DFT results

compound; space group; functional; remark; E_mix (ref. CaZrS3 and CaHfS3, both R32) [meV per atom]
calcium hafnium zirconium sulfide Ca2HfZrS6; R3, no. 146; DFT (r2SCAN); doubtful: it includes the strain energy of another functional's geometry; -0.147